Calculated properties

crystal, case, method, bond length Ge-Ge [Å]
(111) face of germanium whose topmost atoms each carry a single hydrogen atom, surface Ge atom (bonded to 4 Ge; 0.8 Å below the surface's top heavy atom; one of 9 alike), r2SCAN+rVV10, 2.44